{"formula": "the reaction SiCl4* → SiCl3* + Cl* on Rh(211)", "xc": "r2SCAN+rVV10//rev-vdW-DF2", "remark": "not checked against measurements; the slab's lower magnetic state isn't used", "reaction energy for separately adsorbed reactants and products [eV]": -2.41}
{"formula": "the reaction IrCp(CO)2* + O* → Ir(cyclo[CCHCHCHCH])(CO)2* + OH* on Ir(211)", "xc": "RPBE//rev-vdW-DF2", "remark": "this method puts whole depositions too far uphill; a pose with a barely broken bond is lower", "reaction energy for separately adsorbed reactants and products [eV]": -0.53}
{"formula": "hydroxylated monoclinic ZrO2(-111), with 4.5 bridging OH per nm²", "case": "reaction MoCp2H2 → MoH(C5H5)2* + H* (MoCp2H2 = bis(cyclopentadienyl)dihydridomolybdenum), 1.33 nm² cell", "xc": "r2SCAN+rVV10", "remark": "not checked against measurements", "reaction energy from the separated reactants to the adsorbed products, with the surface annealed [eV]": -0.10}
{"formula": "the reaction Ru(dmbd)(CO)3* → Ru(CH3C(CH)C(CH2)CH3)(CO)3* + H* on Ru(10-11)", "case": "dmbd: 2,3-dimethylbutadiene", "xc": "RPBE//rev-vdW-DF2", "remark": "this method puts whole depositions too far uphill", "reaction energy for separately adsorbed reactants and products [eV]": -0.52}
{"formula": "Ti(CH3CH(CH3)O)3 → Ti(CH3CH(CH3)O)2 + CH3CH(CH3)O (all species adsorbed, Al3Ti(110), Al termination)", "xc": "optB88-vdW//rev-vdW-DF2", "remark": "this method puts whole depositions too far uphill", "reaction energy for separately adsorbed reactants and products [eV]": 0.51}
{"formula": "COOH* → CO2* + H* step on the Si-terminated RhSi(011) slab (MnP prototype, axes b < a < c)", "xc": "r2SCAN+rVV10//rev-vdW-DF2", "remark": "not checked against measurements", "reaction energy for separately adsorbed reactants and products [eV]": -0.19}
{"formula": "the reaction AlClF2* → AlClF* + F* on Al-terminated γ-TiAl(110)", "xc": "r2SCAN+rVV10//rev-vdW-DF2", "remark": "this method puts whole depositions too far uphill; the slab's lower magnetic state isn't used", "reaction energy for separately adsorbed reactants and products [eV]": 0.55}
{"formula": "amorphous SiO2 with 4.1 OH/nm²", "case": "reaction O-H* + Ru(cymene)(chd) → O-Ru(cymene)(chd·H)* (Ru(cymene)(chd) = (1,3-cyclohexadiene)(p-cymene)ruthenium) at a full inhibitor layer of acetic acid (bound by AcOH + OH* → C2H3O2* + H2O; 3.4 per nm²), less one molecule per cell,, A = 1.45 nm² per cell", "xc": "ωB97M-V//r2SCAN+rVV10", "remark": "not checked against measurements; one patch of a glass that a learned potential made; the slab has a lower form", "reaction energy before product desorption, relative to the separated reactants [eV]": -0.39}
{"formula": "Cl-terminated Si(110)", "case": "reaction BH3(g) + Cl* → BH2* + HCl(g) (exchange with a surface group; the two bonds swap partners) at a surface Si atom, A = 1.25 nm² per surface cell", "xc": "RPBE//r2SCAN+rVV10", "remark": "not checked against measurements; includes the strain of a crowded layer", "energy of reaction between isolated reactants and isolated products [eV]": 0.19}
{"formula": "clean Mo(110)", "case": "reaction phenol → C6H5O* + H* (by C-H scission), A = 1.12 nm² per cell", "xc": "r2SCAN+rVV10", "remark": "not checked against measurements", "reaction energy before product desorption, relative to the separated reactants [eV]": -2.99}
{"formula": "reaction CH3NH2* → CH2NH2* + H* on Si-terminated ZrSi2(021) (axes c < a < b)", "xc": "RPBE//rev-vdW-DF2", "remark": "not checked against measurements", "reaction energy for separately adsorbed reactants and products [eV]": -0.46}
{"formula": "bare amorphous HfO2", "case": "etch step *OH + *OH → *O + H2O(g) (H2O forming from OH and a neighbouring OH; once the site has reacted with 2 HF), 1.19 nm² cell", "xc": "rev-vdW-DF2//r2SCAN+rVV10", "remark": "not checked against measurements; one patch of a glass that a learned potential made; the initial surface may have a lower form", "ΔE_rxn (to separated products) [eV]": 1.94, "energy of reaction to the adsorbed products, desorption energy not included [eV]": 0.96}
{"formula": "amorphous Al2O3 with 7.2 OH/nm²", "case": "reaction [C2H3O2]* + Mo(MeCp)(CO)2(NO) → [C2H3O2]Mo(MeCp)(CO)(NO)* + CO (Mo(MeCp)(CO)2(NO) = dicarbonyl(methylcyclopentadienyl)(nitrosyl)molybdenum) at a full inhibitor layer of acetic acid (bound by AcOH + OH* → C2H3O2* + H2O; 5.4 per nm²), A = 1.11 nm² per cell", "xc": "ωB97M-V//r2SCAN+rVV10", "remark": "not checked against measurements; one patch of a glass that a learned potential made; the reference layer relaxed to a lower form; the slab has a lower form", "reaction energy before product desorption, relative to the separated reactants [eV]": 0.20, "ΔE, separated reactants → separated products [eV]": 0.34}
{"formula": "amorphous MgSiO3 network", "case": "reaction Mg-O + H2O → Mg-OH + H-O of one molecule with one Mg-O bond, at one representative 1.99 Å Mg–O bond, attacked Mg coordinated by 5 O, leaving O by 1 Si and 2 Mg at 121° and 145° to that bond", "xc": "r2SCAN+rVV10", "remark": "this method missed its lab check on reaction energies; a learned potential made the glass; other bonds change too; the search is unsure in glasses with a metal; the attacked bond doesn't fully break; the product is barely a minimum", "net reaction energy E_rxn (reference: molecule in vacuum and empty glass matrix, negative values favorable) [eV]": 0.42}
{"formula": "PH* → H* + P* on Al/Rh-terminated RhAl(110)", "xc": "r2SCAN+rVV10//rev-vdW-DF2", "remark": "not checked against measurements", "reaction energy for separately adsorbed reactants and products [eV]": -0.31}
{"formula": "reaction Ir(Me-amd)(CO)2* + H* → Ir(CO)2* + HMe-amd* on Al/Ir-terminated IrAl(110)", "case": "HMe-amd: N,N'-dimethylacetamidine, Me-amd: N,N'-dimethylacetamidinate", "xc": "r2SCAN+rVV10//rev-vdW-DF2", "remark": "this method puts whole depositions too far uphill", "reaction energy for separately adsorbed reactants and products [eV]": 0.19}
{"formula": "reaction chd* → cyclo[CH2CHCHCHCHCH]* + H* on Ru/Si-terminated CsCl-type RuSi(110)", "case": "chd: 1,3-cyclohexadiene", "xc": "RPBE//rev-vdW-DF2", "remark": "not checked against measurements", "reaction energy for separately adsorbed reactants and products [eV]": 0.33}
{"formula": "clean Si(001)-2×1 at an in-plane strain of +3.0%", "case": "reaction As (second layer) + Si (top layer) → As (top layer) + Si (second layer) (direct exchange between the top two layers; the two bonded atoms swap places directly, with no adatom or vacancy to help), A = 2.51 nm² per surface cell", "xc": "HSE06-D3(BJ)//r2SCAN+rVV10", "remark": "not checked against measurements; a bare dimer is flat rather than buckled in some state; a structure isn't fully relaxed; its electronic state is in doubt; on this stretched face a flat dimer may be lower", "reaction energy [eV]": -0.77}
{"formula": "(100)-(2×1) Si0.5Ge0.5 with one H on each dimer atom", "case": "etch step (*Ge)2(*SiH)GeH + I(g) → (*Ge)2(*SiH)Ge• + HI(g) (I• taking H), surface area of 1.22 nm² per cell", "xc": "HSE06-D3(BJ)//r2SCAN+rVV10", "remark": "not checked against measurements; one random arrangement of the alloy; without the halogen atom's spin-orbit coupling", "E_rxn, isolated reactants to isolated products [eV]": -0.24}
{"formula": "bond scission in SiBrI2* yielding SiBrI* + I* on hexagonal MoSi2(10-11) terminated by Si atoms", "xc": "rev-vdW-DF2", "remark": "not checked against measurements; the surface itself rearranges", "reaction energy for separately adsorbed reactants and products [eV]": -0.93}
{"formula": "NH3* + O* → NH2* + OH* on the Si-terminated PtSi(011) surface (b < a < c)", "xc": "r2SCAN+rVV10//rev-vdW-DF2", "remark": "not checked against measurements; the surface itself rearranges", "reaction energy for separately adsorbed reactants and products [eV]": -1.12}
{"formula": "native copper oxide modeled as Cu2O(100) with 5.6 bridging OH nm⁻²", "case": "reaction HfCp2Cl2 → Hf(C5H5)2Cl* + Cl* (HfCp2Cl2 = dichlorobis(cyclopentadienyl)hafnium), A = 1.43 nm² per cell", "xc": "r2SCAN+rVV10", "remark": "not checked against measurements", "reaction energy from the separated reactants to the adsorbed products, with the surface annealed [eV]": -1.17}
{"formula": "bare W(110)", "case": "reaction Ru(EtCp)(dmpd) → Ru(dmpd)* + EtCp* (Ru(EtCp)(dmpd) = (2,4-dimethylpentadienyl)(ethylcyclopentadienyl)ruthenium), 1.13 nm² cell", "xc": "r2SCAN+rVV10", "remark": "not checked against measurements", "reaction energy from the separated reactants to the adsorbed products, with the surface annealed [eV]": -5.02}
{"formula": "clean Si(001)-2×1 at an in-plane strain of −1.5%", "case": "reaction Al (adatom) + Si (top layer) → Al (top layer) + Si (adatom) (an adatom's exchange into the top layer), A = 2.29 nm² per surface cell", "xc": "HSE06-D3(BJ)//r2SCAN+rVV10", "remark": "not checked against measurements", "reaction energy [eV]": 0.58, "reaction energy into the product at the optimal site identified [eV]": 0.05}
{"formula": "elementary step CH3N(CH2)CH2C(CH3)(O)O* + * → CH3N(CH2)CH2* + CH3C(O)O* on Cu(111)", "xc": "optB88-vdW//rev-vdW-DF2", "remark": "not checked against measurements", "reaction energy for separately adsorbed reactants and products [eV]": -0.39}
{"formula": "the reaction AlClI2* → AlI2* + Cl* on Al-terminated Al3Ta(110)", "xc": "RPBE//rev-vdW-DF2", "remark": "this method puts whole depositions too far uphill", "reaction energy for separately adsorbed reactants and products [eV]": 0.29}
{"formula": "the reaction Ti(CH2)* → Ti* + CH2* on Si-terminated C54-TiSi2(111)", "xc": "r2SCAN+rVV10//rev-vdW-DF2", "remark": "this method puts whole depositions too far uphill", "reaction energy for separately adsorbed reactants and products [eV]": 0.22}
{"formula": "surface reaction CH3CCHCCH3(a) → CH3CCHCCH2(a) + H(a) on the Al termination of θ-CuAl2(001) in the presence of preadsorbed O (10.9 atoms per nm²)", "case": "in-plane cell area 1.46 nm²", "xc": "r2SCAN+rVV10//rev-vdW-DF2", "remark": "not checked against measurements; the surface itself rearranges; the layer rearranges into a higher form than its reference, and a lower one may exist; the layer has a lower arrangement that the search missed; may include a further rebuilding of the surface", "reaction energy for separately adsorbed reactants and products [eV]": -1.23}
{"formula": "the reaction SiHI3* → SiI3* + H* on Ni-terminated δ-Ni2Si(100) (axes b < a < c)", "xc": "optB88-vdW//rev-vdW-DF2", "remark": "not checked against measurements", "reaction energy for separately adsorbed reactants and products [eV]": -0.60}
{"formula": "4H-SiC(0001), with one OH on each top Si atom", "case": "reaction O-H* + Ru(EtCp)2 → O-Ru(EtCp)* + EtCpH (Ru(EtCp)2 = bis(ethylcyclopentadienyl)ruthenium), 0.98 nm² cell", "xc": "optB88-vdW//r2SCAN+rVV10", "remark": "not checked against measurements; on the hexagonally stacked one of this polytype's two terraces; the gaseous product is hardly bound there", "reaction energy before product desorption, relative to the separated reactants [eV]": 1.53}
{"formula": "CHCHCCHCH* dissociation to CHCHC* + C2H2* on NiSi2(111)-Si", "xc": "optB88-vdW//rev-vdW-DF2", "remark": "not checked against measurements", "reaction energy for separately adsorbed reactants and products [eV]": 0.89}
{"formula": "the reaction Ti(NH)I3* → Ti(NH)I2* + I* on N/Ti-terminated TiN(100)", "xc": "rev-vdW-DF2", "remark": "this method puts whole depositions too far uphill", "reaction energy for separately adsorbed reactants and products [eV]": 0.35}